trigonal V$_2$Nb$_4$CN$_5$ in P3m1, As at the N position (site 4 of 5), 1 in 20 by PBEsol => D(E) averaged from about 0.4 eV below to about 0.4 eV above E$_F$ 0.394 states/eV per atom
orthorhombic GaFeGe in Fddd, Sn at the Ge position, 25% Sn by LDA => D(E) averaged from about 0.4 eV below to about 0.4 eV above E$_F$ 0.586 states/eV per atom, spin polarization ratio near the Fermi energy -26.17 %, net spin magnetisation per cell 4.449 μB, max. atomic spin moment m$_s$ 1.240 μB
orthorhombic Ni$_2$Y$_5$As in Fmmm, neutral vacancy on the As sublattice, 32-atom cell by r2SCAN => D(E) averaged from about 0.4 eV below to about 0.4 eV above E$_F$ 0.843 states/eV per atom
hexagonal Ga$_3$RuSr$_2$ in P6$_3$/mmc, neutral vacancy on the Ru sublattice, 36-atom cell by HSE03 => D(E) averaged from about 0.4 eV below to about 0.4 eV above E$_F$ 0.534 states/eV per atom
hexagonal Ti$_4$C$_2$PSe in P$\bar{6}$m2, B at the C position, 1 in 8 by r2SCAN => D(E) averaged from about 0.4 eV below to about 0.4 eV above E$_F$ 0.428 states/eV per atom
monoclinic Pt$_4$SSe$_4$Te$_3$ in Pm, neutral antisite Pt on the Se sublattice (site 1 of 4), 24-atom cell by r²SCAN+rVV10 => D(E) averaged from about 0.4 eV below to about 0.4 eV above E$_F$ 0.262 states/eV per atom
tetragonal In$_5$PtBa in P4/mmm, neutral antisite Pt on the In sublattice (3-fold site), 28-atom cell by r2SCAN => D(E) averaged from about 0.4 eV below to about 0.4 eV above E$_F$ 0.391 states/eV per atom
Ni2Al9 in P21/c, neutral Al vacancy (site 5 of 5), 44-atom cell by PBEsol => D(E) averaged from about 0.4 eV below to about 0.4 eV above E$_F$ 0.320 states/eV per atom
Ba2Au4Sn3Sb in C222, K substituting for Ba, 1 in 6 by SG4 => D(E) averaged from about 0.4 eV below to about 0.4 eV above E$_F$ 0.458 states/eV per atom
rhombohedral PtFe$_3$N in R$\bar{3}$m, O at the N position, 1 in 7 by r2SCAN => D(E) averaged from about 0.4 eV below to about 0.4 eV above E$_F$ 0.684 states/eV per atom, spin polarization ratio near the Fermi energy -74.69 %, net spin magnetisation per cell 61.06 μB, max. atomic spin moment m$_s$ 2.882 μB
hexagonal Sn$_3$Pt$_2$ in P6$_3$/mmc, Ni at the Sn position (10-fold site), 5.56% Ni by r2SCAN => D(E) averaged from about 0.4 eV below to about 0.4 eV above E$_F$ 0.375 states/eV per atom
o-MAX AlMo$_2$TiC$_2$, vanadium at the Mo position, 6.25% V by r2SCAN (remark: doubtful: the average over energy may be far from the value at the Fermi level itself, and can even change the other way) => D(E) averaged from about 0.4 eV below to about 0.4 eV above E$_F$ 0.431 states/eV per atom